Simulation summary

formula & symmetry & functional & mean Bader charge (Mg) [e] & mean Bader charge (Ni) [e] & mean Bader charge (Ru) [e] & mean Bader charge (Sb) [e] \\
\hline
magnesium nickel ruthenium antimonide Mg$_2$NiRuSb$_2$ & Ibam & r²SCAN & 1.59 & -0.52 & -1.05 & -0.81 \\